Calculated properties

When WCu5 (space group Amm2) is calculated with PET-OMat-S (machine-learned potential) (remark: without LO-TO splitting), the highest phonon wavenumber at q = 0 (without LO–TO splitting) is 241 cm-1. When CsAgO (space group I4/mmm) is calculated with DFT (PBEsol), the incompressibility is 25 GPa.